According to the Bethe-Salpeter equation (on r2SCAN's bands, from HSE06's gap), zircon-type NbBO$_{4}$ (gap: HSE06) has a first bright exciton energy (based on the HSE06 gap) of 3.74 eV. At the DFT-r2SCAN level, rock salt ThC (No. 225) shows a magnetic moment of 0.00 μ_B/atom. According to r2SCAN+rVV10, PdTe$_{5}$ (No. 164) has a ΔH$_{f}$ of -0.12 eV per atom. According to DFT-r2SCAN, Ca4Sc3N5 (R-3m) has a compression modulus of 72 GPa. At the DFT-r2SCAN level, β-Al$_{2}$TiO$_{5}$ (remark: the crystal is unstable) shows an energy release (−ΔE) for reaction with water ice of 0.49 eV per molecule. According to G₀W₀@r2SCAN, Ba$_{4}$YBi$_{2}$SbO$_{12}$ (No. 123) (remark: may be a smaller cell's indirect gap) has a calculated lowest direct QP bandgap (G0W0, before subtracting the exciton binding energy) of 2.27 eV. According to DFT-r2SCAN, FeSb$_{2}$ (No. 58) has a ρ of 7.84 g/cc, a decomposition energy (negative if stable) of 72 meV atom⁻¹, an E$_{coh}$ of 3.18 eV per atom and an electronic DOS g(E$_{F}$) of 0.20 per eV per atom. When it is measured, the density is 8.16 g/cm³ (loellingite, 298 K). According to r2SCAN+U, BaLaFeO$_{4}$ (No. 107) has a shear modulus G of 61 GPa and a modulus of elasticity in tension of 156 GPa. At the DFT-r2SCAN level, Zn$_{7}$O$_{6}$S (No. 173) shows a compression modulus of 135 GPa. According to DFT-r2SCAN, LiAlSi$_{7}$As$_{2}$ (No. 164) has a magnetic moment of 0.00 μ_B/atom. According to r2SCAN+rVV10, the (001) surface of CsAu3Ga4 (P4/mmm) has a surface energy per unit area of 0.41 J/m2. According to Boltzmann equation in r2SCAN, with Pt's mass set to 75, CaPt$_{3}$O$_{6}$ (No. 65) (temperature: 300, mass of: Pt, mass: 75.0) has a share of κ$_{lat}$ due to interband phonon tunnelling at 300 K (r2SCAN, Boltzmann equation, mass substitution on one element) of 0.55 %, a 4-phonon to total scattering rate ratio τ$_{4ph}$⁻¹/τ$_{tot}$⁻¹ for heat-carrying modes with one element's mass rescaled (phonon BTE, r2SCAN, 300 K) of 4.6 %, a Λ$_{50}$ at 300 K (phonon BTE, r2SCAN, mass of one element changed) of 158.8 nm, a lattice thermal conductivity along the a axis at 300 K from the Boltzmann transport equation in r2SCAN with the atomic mass of one element changed of 42.10 W/m-K, a κ$_{l}$,b (300 K, BTE, r2SCAN, mass substitution on one element) of 38.02 W/m-K and a κ$_{ph}$ ∥ c (300 K, phonon BTE, DFT-r2SCAN, modified mass for one element) of 52.25 W/m-K. At the DFT-r2SCAN level, Mg$_{2}$CdGa$_{2}$Sb$_{2}$Se$_{3}$(031) (No. 44) shows a surface energy per unit area of 0.63 J/m2. According to a photodiode's simulation (drift-diffusion from r2SCAN and HSE06, with an input set by hand), MgGe4S2 (R-3m) (wavelength: 850, thickness: 1500, diameter: 30, bias: 3, gap: HSE06, bands: hse06, shift: 0.22) (remark: with an input set by hand) has a photodiode f$_{3dB}$ of 27.18 GHz, a quantum efficiency at a wavelength of 850 nm of 7 %, a product of 3 dB bandwidth and QE of 1.86 GHz and a J$_{sat}$ of 3760.8 A/cm². At the evGW0 level, Cs$_{2}$AlTi$_{2}$BO$_{8}$ (No. 122) shows a calculated E$_{g}$ of 7.32 eV. According to r2SCAN+U, BaLaMoTcO6 (Pc) has a largest atom-resolved magnetic moment of 1.59 Bohr magnetons, a magnetisation μ$_{0M}$ of 0.00 T and an energy by which FM order is favored over the best competing order of -214 meV per magnetic atom. According to DFT-HSE06, BaSrInSbO$_{6}$ (No. 146) has a ΔH$_{f}$ of -2.19 eV per atom. At the DFT-r2SCAN level, ScGaO3 (P63cm) (temperature: 300) shows a r2SCAN Boltzmann-transport lattice thermal conductivity κ$_{l}$ along the best-conducting direction at 300 K of 13.25 W/m-K, a κ$_{L}$ (avg., isotopically pure, 300 K, r2SCAN-BTE) of 13.20 W/m-K, a Γ$_{4ph}$/Γ$_{total}$ of heat-carrying phonons at 300 K (r2SCAN, BTE) of 3.8 %, a mean free path above which phonons carry half of the heat at 300 K (Boltzmann transport, r²SCAN) of 58.0 nm, a κ$_{L}$ along a at 300 K (BTE, r2SCAN) of 12.79 W/m-K and a lattice thermal conductivity along the b axis at 300 K (BTE, r2SCAN) of 12.79 W/m-K. At the r2SCAN+rVV10 level, PbPtSe$_{3}$ (No. 62) shows a ρ of 9.05 g/cc and an E$_{coh}$ of 3.95 eV per atom. According to DFT-r2SCAN, KCaWReO8 (I-4) has a ΔH$_{f}$ of -2.44 eV per atom. At the DFT-r2SCAN level, LiAg2SbSeS3 (Pmn21) shows a magnetic moment of 0.00 μ_B/atom. At the DFT-r2SCAN level, MnNiAs (No. 62) shows a largest atom-resolved magnetic moment of 3.92 Bohr magnetons, a magnetisation μ$_{0M}$ of 1.12 T, a modulus of the electron spin polarization P(E$_{F}$) of 78 % and an energy by which FM order is favored over the best competing order of 18 meV per magnetic atom. According to DFT-HSE06, ZnInAlGeSb$_{4}$ (No. 82) has an average volume per atom of 30.3 A^3/atom. According to DFT-r2SCAN, CdSe$_{2}$(001) (No. 61) has a surface energy per unit area of 0.22 J/m2. According to AMSET without the carriers' screening of phonons (r2SCAN's bands fitted to HSE06's, with spin-orbit coupling), Ca$_{3}$Hg$_{3}$Sb$_{4}$ (No. 220) (temperature: 300, bands: hse06, carriers: electrons, doping: 19) has an n-type carrier mobility at 300 K computed with AMSET of 511 cm2/V·s, a μ$_{e}$ (AMSET, 300 K, second-best axis) of 511 cm2/V·s, a relative contribution of polar optical phonons to electron scattering in the pure crystal at 300 K of 94 %, an electron POP scattering rate at 300 K (undoped crystal) of 20.3 per ps, an electron mobility at n = 10¹⁹ cm⁻³ and 300 K (AMSET) of 443 cm2/V·s and a σ (AMSET, n$_{e}$ = 10¹⁹ cm⁻³, T = 300 K) of 709 S/cm. According to DFT-r2SCAN, YInAl (No. 194) has an average volume per atom of 23.0 A^3/atom. At the Boltzmann equation in r2SCAN+rVV10 level, Cs$_{3}$In$_{2}$As$_{3}$ (No. 12) (temperature: 300) shows a Tr(κ$_{L}$)/3 at 300 K from DFT (r2SCAN) and the Boltzmann transport equation of 0.44 W/m-K, a lattice thermal conductivity along the least conductive direction at 300 K (BTE, r2SCAN) of 0.24 W/m-K, a highest-to-lowest directional ratio of lattice thermal conductivity κ$_{l}$ at 300 K obtained by solving the BTE with r2SCAN force constants of 2.87 and a mean phonon Γ/ω (r2SCAN+vdW, 300 K) of 4.1 %. At the DFT-r2SCAN level, Ni$_{3}$Si$_{2}$(111) (No. 59) (without spin polarization) shows a surface energy per unit area of 1.61 J/m2. According to an optimally tuned hybrid, C (No. 71) has a calculated E$_{g}$ of 1.78 eV. Measurements on C (phase not stated) find a band gap of 5.33 eV (insulating carbon (diamond)). According to r2SCAN+rVV10, AgGa$_{3}$Sb$_{2}$Te$_{2}$ (No. 115) has a compression modulus of 52 GPa. According to DFT-r2SCAN, HfNb$_{2}$S$_{9}$ (No. 11) has an ω$_{p}$,mid/ω$_{p}$,max (principal values) of 0.33, a solar absorptance of a flat surface of 57 %, a luminous transmittance in daylight (10 nm film) of 57 %, a plasmonic quality factor −ε$_{1}$/ε$_{2}$ at 633 nm of 0.00, an optical reflectance for 633 nm light of 41 % and an absolute reflectance anisotropy between polarizations at 633 nm of 35 points. According to DFT-r2SCAN, Hf$_{4}$V$_{3}$C$_{3}$Cl$_{7}$F (No. 156) has a ΔH$_{f}$ of -1.64 eV per atom.